compound & case & method & remark & ground-state QTAIM charge of O [e] & final-state partial charge on O from Bader analysis, including the charge of the core hole [e] \\
\hline
OH-terminated α-cristobalite SiO$_{2}$(101) bearing 4.9 single Si–OH groups per square nanometer & surface O atom (bonded to H and Si, and to Hf of the adsorbate; level with the adsorbate-free surface's top heavy atom) beside the adsorbed product of the step O-Hf(NEtMe)3* + NH3 → O-Hf(NH2)(NEtMe)2* + HNEtMe (earlier: Hf(NEtMe)4 binds at O-H and loses NEtMe as HNEtMe), at a coverage of 0.61/nm² & r2SCAN on r2SCAN+rVV10 geometries & the product may have lower forms & -1.48 & -0.90 \\